DFT-PBEsol predicts that Br4 In1 Na1 Tl2 [No. 10] has an elastic Debye temperature of 122.5 K.
DFT-PBEsol gives Ba2 Mg1 S3 [No. 164] an elastic Debye temperature of 261.3 K.